DFT results

When a (1 0 0)-oriented Co2Ge3O8 surface (C2/m) (9.5 Å film) is calculated with r2SCAN+rVV10 (remark: doubtful: the cells may be in different spin or electronic states, so their differences needn't come from the stated change), the EA is 4.0 eV. When a (11-20)-oriented MgSSe2Zn2 surface (P3m1) (6.0 Å film) is calculated with PBEsol, the EA is 3.5 eV.